Computed values

Crystal; Symmetry; System; Theory; Remark; Result
TaPd2; Immm; r2SCAN structure, axes a < b < c; LAK + Boltzmann transport with a constant mean free path; "the same calculation in r2SCAN missed its lab check; the mean Hall coefficient's sign depends on the scattering that is assumed; so anisotropic that a polycrystal's value can lie far from the mean"; "ordinary Hall effect (OHE) coefficient in a weak a-axis magnetic field at 295 K (negative for electrons) -0.399 ×10⁻¹⁰ m³/C; initial slope dρ_H/dB of the ordinary Hall resistivity for B ∥ b at 295 K (negative if electron-like) -2.00 ×10⁻¹⁰ m³/C; RH (ordinary, B → 0, B ∥ c, T = 295 K, negative if electron-like) 0.390 ×10⁻¹⁰ m³/C; 295 K ordinary Hall coeff. (low field, avg. over directions, − for electrons, + for holes) -0.672 ×10⁻¹⁰ m³/C"
calcium platinum arsenide CaPtAs; I4_1md; relaxed using the r2SCAN functional; r²SCAN + Boltzmann transport with a constant mean free path; "this method missed its lab check; a component's sign depends on the scattering that is assumed; so anisotropic that a polycrystal's value can lie far from the mean"; "ordinary Hall effect (OHE) coefficient in a weak a-axis magnetic field at 295 K (negative for electrons) 4.58 ×10⁻¹⁰ m³/C; RH (ordinary, B → 0, B ∥ c, T = 295 K, negative if electron-like) 1.39 ×10⁻¹⁰ m³/C; 295 K ordinary Hall coeff. (low field, avg. over directions, − for electrons, + for holes) 3.52 ×10⁻¹⁰ m³/C"
LaAuCd intermetallic; P-62m; relaxed using the r2SCAN functional; PBEsol + Boltzmann transport with a constant relaxation time; "the same calculation in r2SCAN missed its lab check on Hall coefficients for a constant mean free path; a component's sign depends on the scattering that is assumed"; "ordinary Hall effect (OHE) coefficient in a weak a-axis magnetic field at 295 K (negative for electrons) 1.36 ×10⁻¹⁰ m³/C; RH (ordinary, B → 0, B ∥ c, T = 295 K, negative if electron-like) 8.58 ×10⁻¹⁰ m³/C; 295 K ordinary Hall coeff. (low field, avg. over directions, − for electrons, + for holes) 3.77 ×10⁻¹⁰ m³/C"
calcium rhodium boride CaRh2B2; Fddd; crystal structure from r²SCAN, cell edges a, b, c in order of increasing length; r²SCAN with spin–orbit coupling + Boltzmann transport with a constant relaxation time; the same calculation in r2SCAN missed its lab check on Hall coefficients for a constant mean free path; "ordinary Hall effect (OHE) coefficient in a weak a-axis magnetic field at 295 K (negative for electrons) 18.4 ×10⁻¹⁰ m³/C; initial slope dρ_H/dB of the ordinary Hall resistivity for B ∥ b at 295 K (negative if electron-like) 4.78 ×10⁻¹⁰ m³/C; RH (ordinary, B → 0, B ∥ c, T = 295 K, negative if electron-like) -6.08 ×10⁻¹⁰ m³/C; 295 K ordinary Hall coeff. (low field, avg. over directions, − for electrons, + for holes) 5.68 ×10⁻¹⁰ m³/C"
filled skutterudite BaRu4Sb12; -; relaxed using the r2SCAN functional; PBEsol + Boltzmann transport with a constant mean free path; "the same calculation in r2SCAN missed its lab check; the mean Hall coefficient's sign depends on the scattering that is assumed"; ordinary low-field Hall coefficient RH at 295 K (negative for electrons) 8.52 ×10⁻¹⁰ m³/C
strontium nickel germanide SrNiGe2; Cmcm; r2SCAN-relaxed structure, c < a < b; r²SCAN with spin–orbit coupling + Boltzmann transport with a constant mean free path; "the same calculation in r2SCAN missed its lab check; a component's sign depends on the scattering that is assumed; so anisotropic that a polycrystal's value can lie far from the mean"; "ordinary Hall effect (OHE) coefficient in a weak a-axis magnetic field at 295 K (negative for electrons) 2.48 ×10⁻¹⁰ m³/C; initial slope dρ_H/dB of the ordinary Hall resistivity for B ∥ b at 295 K (negative if electron-like) -0.363 ×10⁻¹⁰ m³/C; RH (ordinary, B → 0, B ∥ c, T = 295 K, negative if electron-like) 0.840 ×10⁻¹⁰ m³/C; 295 K ordinary Hall coeff. (low field, avg. over directions, − for electrons, + for holes) 0.985 ×10⁻¹⁰ m³/C"
BiPdTe; P213; r2SCAN structure; r²SCAN + Boltzmann transport with a constant relaxation time; "this method missed its lab check on Hall coefficients for a constant mean free path; without dispersion, so weakly bound layers or chains may lie too far apart; the mean Hall coefficient's sign depends on the scattering that is assumed"; ordinary low-field Hall coefficient RH at 295 K (negative for electrons) -1.99 ×10⁻¹⁰ m³/C
trigonal barium silicide; P-3m1; relaxed using the r2SCAN functional; PBEsol + Boltzmann transport with a constant relaxation time; the same calculation in r2SCAN missed its lab check on Hall coefficients for a constant mean free path; "ordinary Hall effect (OHE) coefficient in a weak a-axis magnetic field at 295 K (negative for electrons) -3.28 ×10⁻¹⁰ m³/C; RH (ordinary, B → 0, B ∥ c, T = 295 K, negative if electron-like) -3.85 ×10⁻¹⁰ m³/C; 295 K ordinary Hall coeff. (low field, avg. over directions, − for electrons, + for holes) -3.47 ×10⁻¹⁰ m³/C"
LuNiSi2; Cmcm; r2SCAN structure, axes a < c < b; HSE06 + Boltzmann transport with a constant relaxation time; "the same calculation in r2SCAN missed its lab check on Hall coefficients for a constant mean free path; a component's sign depends on the scattering that is assumed"; "ordinary Hall effect (OHE) coefficient in a weak a-axis magnetic field at 295 K (negative for electrons) 3.31 ×10⁻¹⁰ m³/C; initial slope dρ_H/dB of the ordinary Hall resistivity for B ∥ b at 295 K (negative if electron-like) -0.296 ×10⁻¹⁰ m³/C; RH (ordinary, B → 0, B ∥ c, T = 295 K, negative if electron-like) 1.20 ×10⁻¹⁰ m³/C; 295 K ordinary Hall coeff. (low field, avg. over directions, − for electrons, + for holes) 1.41 ×10⁻¹⁰ m³/C"
La2IrIn8; P4/mmm; r2SCAN structure; PBEsol + Boltzmann transport with a constant relaxation time; "the same calculation in r2SCAN missed its lab check on Hall coefficients for a constant mean free path; so anisotropic that a polycrystal's value can lie far from the mean"; "ordinary Hall effect (OHE) coefficient in a weak a-axis magnetic field at 295 K (negative for electrons) -2.55 ×10⁻¹⁰ m³/C; RH (ordinary, B → 0, B ∥ c, T = 295 K, negative if electron-like) -4.77 ×10⁻¹⁰ m³/C; 295 K ordinary Hall coeff. (low field, avg. over directions, − for electrons, + for holes) -3.29 ×10⁻¹⁰ m³/C"
beta-yttrium trialuminide; -; relaxed using the r2SCAN functional; r²SCAN + Boltzmann transport with a constant mean free path; "this method missed its lab check; the mean Hall coefficient's sign depends on the scattering that is assumed; the bands' parts of the mean Hall coefficient nearly cancel, so unequal scattering could change even its sign"; "ordinary Hall effect (OHE) coefficient in a weak a-axis magnetic field at 295 K (negative for electrons) 3.06 ×10⁻¹⁰ m³/C; RH (ordinary, B → 0, B ∥ c, T = 295 K, negative if electron-like) -5.85 ×10⁻¹⁰ m³/C; 295 K ordinary Hall coeff. (low field, avg. over directions, − for electrons, + for holes) 0.092 ×10⁻¹⁰ m³/C"
Li2RhGa; F-43m; r2SCAN structure; r²SCAN with spin–orbit coupling + Boltzmann transport with a constant mean free path; "the same calculation in r2SCAN missed its lab check; the mean Hall coefficient's sign depends on the scattering that is assumed"; ordinary low-field Hall coefficient RH at 295 K (negative for electrons) -0.294 ×10⁻¹⁰ m³/C
yttrium nickel boride YNi4B; P6/mmm; relaxed using the r2SCAN functional; HSE06 + Boltzmann transport with a constant mean free path; "the same calculation in r2SCAN missed its lab check; a component's sign depends on the scattering that is assumed; so anisotropic that a polycrystal's value can lie far from the mean"; "ordinary Hall effect (OHE) coefficient in a weak a-axis magnetic field at 295 K (negative for electrons) 1.98 ×10⁻¹⁰ m³/C; RH (ordinary, B → 0, B ∥ c, T = 295 K, negative if electron-like) 1.38 ×10⁻¹⁰ m³/C; 295 K ordinary Hall coeff. (low field, avg. over directions, − for electrons, + for holes) 1.78 ×10⁻¹⁰ m³/C"
BaPt2Cd4 intermetallic; P4_2/mnm; relaxed using the r2SCAN functional; PBEsol + Boltzmann transport with a constant mean free path; the same calculation in r2SCAN missed its lab check; "ordinary Hall effect (OHE) coefficient in a weak a-axis magnetic field at 295 K (negative for electrons) 0.834 ×10⁻¹⁰ m³/C; RH (ordinary, B → 0, B ∥ c, T = 295 K, negative if electron-like) 0.352 ×10⁻¹⁰ m³/C; 295 K ordinary Hall coeff. (low field, avg. over directions, − for electrons, + for holes) 0.673 ×10⁻¹⁰ m³/C"
Rb2Au3 intermetallic; Immm; crystal structure from r²SCAN, cell edges a, b, c in order of increasing length; PBEsol + Boltzmann transport with a constant mean free path; "the same calculation in r2SCAN missed its lab check; so anisotropic that a polycrystal's value can lie far from the mean"; "ordinary Hall effect (OHE) coefficient in a weak a-axis magnetic field at 295 K (negative for electrons) -6.11 ×10⁻¹⁰ m³/C; initial slope dρ_H/dB of the ordinary Hall resistivity for B ∥ b at 295 K (negative if electron-like) -6.97 ×10⁻¹⁰ m³/C; RH (ordinary, B → 0, B ∥ c, T = 295 K, negative if electron-like) 1.36 ×10⁻¹⁰ m³/C; 295 K ordinary Hall coeff. (low field, avg. over directions, − for electrons, + for holes) -3.90 ×10⁻¹⁰ m³/C"
barium palladium silicide BaPdSi; P2_13; relaxed using the r2SCAN functional; r²SCAN + Boltzmann transport with a constant mean free path; this method missed its lab check; ordinary low-field Hall coefficient RH at 295 K (negative for electrons) 15.0 ×10⁻¹⁰ m³/C